Calculated properties

Compound	Space group	Theory	Remark	ΔHf [eV/atom]
Cu6BSn2	Fm-3m, cubic	BLYP	-	0.29
Sr2MgSbAs	Cmc21	r2SCAN+rVV10	doubtful: it includes the strain energy of another functional's geometry	-1.20
CsSiTe3	P-1, triclinic	DFT (LDA)	doubtful: it relaxed to a cell whose proportions differ from the given one's by over 8%	-0.45
La3Lu3Bi2O6	Cm, monoclinic	DFT-PBEsol	-	-2.76